Computed values

Formula, System, Functional, Remark, "Hubbard U of the defect level, U_eff, with q = 0 as the middle charge state [eV]"
interstitial H defect in the near-interface region of an amorphous HfO2/monolayer WSe2 stack, "0.4 Å from interface 2 on the monolayer WSe2 side, q = +1: bonded to 1 O, q = -1: bonded to 1 Hf", HISS, one site in one model; its depth differs with its charge; the same calculation in HSE06 missed its lab check, -2.84